Computed values

crystal & space group & system & method & remark & result \\
\hline
Ta$_{2}$Sn$_{2}$Se$_{5}$S$_{3}$ & - & 2D slab & r²SCAN & - & density of electronic states g(E) within roughly 0.4 eV on either side of the Fermi level 0.327 states/eV per atom; ΔE$_{mix}$ vs. isostructural 2D TaSnS$_{4}$ and 2D TaSnSe$_{4}$ -5.554 meV/atom \\
SnSiTe & P4/nmm & P$_{\mathrm{Te}}$ center, 1 in 8 & r2SCAN+rVV10+SOC & - & density of electronic states g(E) within roughly 0.4 eV on either side of the Fermi level 0.381 states/eV per atom \\
TaGeSi & I4mm & - & r2SCAN+SOC & - & density of electronic states g(E) within roughly 0.4 eV on either side of the Fermi level 0.248 states/eV per atom \\
WMoN$_{2}$ & P3m1 & - & PBEsol & - & density of electronic states g(E) within roughly 0.4 eV on either side of the Fermi level 0.402 states/eV per atom \\
TiNbGeSi$_{3}$ & C222 & - & PBE & - & density of electronic states g(E) within roughly 0.4 eV on either side of the Fermi level 0.292 states/eV per atom \\
Hf$_{2}$ZrTiN$_{4}$ & C2/m & V$_{\mathrm{Zr}}^{×}$ center, 32-atom cell & PBEsol & doubtful: it relaxed to a cell whose proportions differ from the given one's by over 8% & density of electronic states g(E) within roughly 0.4 eV on either side of the Fermi level 0.297 states/eV per atom \\
rock-salt zirconium(III) nitride & - & V$_{\mathrm{N}}^{×}$ center, 32-atom cell & PBE & - & density of electronic states g(E) within roughly 0.4 eV on either side of the Fermi level 0.351 states/eV per atom \\
GaAlNAs & R3m & neutral Al vacancy, 28-atom cell & LDA & - & density of electronic states g(E) within roughly 0.4 eV on either side of the Fermi level 0.149 states/eV per atom \\
SnCuPF & P4/mmm & V$_{\mathrm{P}}^{×}$ center, 32-atom cell & PBE & - & density of electronic states g(E) within roughly 0.4 eV on either side of the Fermi level 0.176 states/eV per atom \\
Pt$_{3}$PdGeSi$_{3}$ & Pm & - & PBE & - & density of electronic states g(E) within roughly 0.4 eV on either side of the Fermi level 0.254 states/eV per atom \\
ZrMo$_{2}$ Laves phase & - & - & PBE & - & density of electronic states g(E) within roughly 0.4 eV on either side of the Fermi level 0.652 states/eV per atom \\
CoSi2 & R-3m & under -1% of biaxial strain in the (111) plane & LDA & - & density of electronic states g(E) within roughly 0.4 eV on either side of the Fermi level 0.364 states/eV per atom \\